## one N atom replacing one O atom in amorphous In-Ga-Zn oxide (In:Ga:Zn atomic ratio 2:1:2), O site with Ga–O = 1.80 Å, Zn–O = 1.96 Å and In–O = 2.10 Å before defect formation
DFT (r2SCAN) results
remark: a learned potential made the glass; not checked against measurements, and a related check on crystals missed; a single hole may be bound too weakly; one site in one model
(+/0) donor level below the conduction band: 1.14 eV
(0/-) acceptor level below the conduction band: 0.26 eV
(+/0) donor level above the valence band: 0.02 eV
(0/-) acceptor level above the valence band: 0.90 eV

## CO2* dissociation to CO* + O* on the NiSi(111) surface exposing both Ni and Si
r²SCAN+rVV10//rev-vdW-DF2 results
remark: the same calculation in rev-vdW-DF2 missed its lab check
activation energy from the adsorbed reactant: 0.59 eV
transition-state energy referenced to the vapor-phase reactant: -0.48 eV

## β-Ga2O3 (space group C2/m), C on O's site, on the O site with 3 Ga neighbours at a mean 1.91 Å, net spin 1 μB at charge +3 and 0 μB at charge +2, in a metastable form at charge +3
HSE06 + one-dimensional multiphonon theory results
remark: it has rearranged away from the named sites; one charge is never the lowest (negative U); the host also self-traps holes; the repulsion is overstated; such values missed their lab check badly, and real capture can be far faster
direct multiphonon hole capture cross-section at 300 K, charge state +2: 1.7e-24 cm²
direct multiphonon hole capture cross-section at 450 K, charge state +2: 2.8e-23 cm²
hole capture coefficient C_p at 300 K by direct multiphonon capture, initial charge state +2: 1e-17 cm³/s

## CH3C(O)O* → CH2C(O)O* + H* on Ir(111) already carrying 9.7 × 10¹⁴ O adatoms/cm², periodic surface cell of 1.03 square nanometres
optB88-vdW//rev-vdW-DF2 results
remark: the same calculation in rev-vdW-DF2 missed its lab check on clean surfaces' barriers; the layer rearranges into a higher form than its reference, and a lower one may exist; the barrier may be too high, as the path starts above the reactants' lowest state; the search may have missed a lower arrangement of the layer
activation energy from the adsorbed reactant: 2.00 eV
activation barrier for the back reaction starting from separately adsorbed products: 0.61 eV

## a-InGaZnO4 (cooling rate 270 K/ps), O atom (bonded to 3 Ga; 3.54 Å from the defect) at an O vacancy holding two H (charge +2; as one H on metal and a hydroxyl; the missing O was bonded to 2 Ga and 1 Zn; nearest metals Ga at 1.8 Å, Zn at 1.9 Å, Ga at 2.4 Å, In at 2.8 Å and Zn at 3.6 Å)
DFT (r2SCAN) results
remark: not checked against measurements; a learned potential made the glass; includes a lasting rearrangement of the glass; without the cell's charged background, about 0.2 eV higher per unit of positive charge; with the core hole its sign may differ
ΔE_B(O 1s, initial state) with respect to the pristine-film O average: 0.73 eV
initial-state O 1s core-level binding energy shift relative to the same atom in the defect-free structure: 0.34 eV

## gaseous Ga2(OSiMe3)2Cl4 in the saturated vapor over solid Ga2(OSiMe3)2Cl4, molecular crystal, space group P21/c, Z = 2 in the primitive cell, hypothetical structure based on the Al analogue
PBE0-D4//rev-vdW-DF2 results
remark: the same calculation in rev-vdW-DF2 missed its lab check on differences between like compounds; melting and decomposition are ignored; this method overstates metal-organics' vapor pressures, on average over tenfold
mole fraction at T(P_vap = 1 Torr): 1

## Nb (space group Im-3m), In on Nb's site at the coherent twin boundary on (112), after sliding sideways from the ideal structure
DFT (r2SCAN) results
net atomic charge of In from Bader analysis, site nearest the fault plane: -0.73 e
nearest-neighbor distance of In on the site nearest the fault plane: 2.904 Å
QTAIM charge of In at a site remote from the fault: -0.75 e
distance between In and its closest neighboring atom, far from the fault: 2.947 Å
relaxation volume far from the fault: 2.9 Å3

## tetragonal (P42/nmc) ZrO2 with La on 12.5% of the cation sites and compensating vacancies on 3.12% of the O sites, clamped to the polar phase's (001) plane at -2% biaxial strain, in its own lowest orientation, one quasi-random Zr28La4O62 cell
DFT-LDA results
remark: the same calculation in r2SCAN+rVV10 missed its lab check
ε_r^S (static, mean): 31.4
out-of-plane static dielectric constant at fixed strain, with the fourfold axis along the film normal: 25.0
ε_min^S (static, smallest principal value): 24.4
intermediate principal static κ at fixed strain: 30.8
largest principal static dielectric constant at fixed strain: 38.9

## wurtzite aluminum nitride (space group P63mc), Mg-for-Al substitution, charge 0, spin 1/2, about C3v symmetry, nucleus: Al with 4 N at 1.84 to 1.91 Å, 3.78 Å from the atom with the most spin, mean of 6 alike
DD-PBE0 on HSE06 geometries results
atomic spin population (Voronoi partitioning): -0.001 electrons

## monoclinic HfO2(-111) after chlorination, carrying 2.3 terminal Cl/nm² and 6.9 bridging Cl/nm², etch step *HfCl3 + HCl(g) → *HfCl3-Cl + H (on 1 O) (HCl splitting its H-Cl bond), in-plane supercell area: 1.31 nm2
rev-vdW-DF2//r²SCAN+rVV10 results
remark: not checked against measurements; includes the strain of a crowded layer
E_a from the adsorbed state: 1.43 eV
transition-state energy relative to the separated reactants: 1.17 eV
reverse activation energy: 0.22 eV
maximum energy climb along the reaction path, from any state to a later one: 1.43 eV

## α-gallium nitride, Ti_i diffusion, path: the lowest for long-range travel within one plane, charge +3
DFT (PBEsol) results
remark: not checked against measurements
migration barrier: 1.82 eV
pressure derivative of the migration barrier, dE_m/dP: 4.6 Å3

## zircon-type ZrSiO4, N-for-O substitution, minimum-energy configuration at every charge state
DD-r²SCAN results
remark: the supercell may bias an open shell's anisotropy; not checked against measurements
rate of change of formation energy with (001) in-plane biaxial tensile strain at charge 0: -47 meV/%
minimum ∂E_form/∂ε over orientations, uniaxial tension along [100] with lateral relaxation, charge state 0: -48 meV/%
dE_f/dε for uniaxial stress ∥ [100] (ε > 0 in tension, q = 0, max. over orientations): 4 meV/%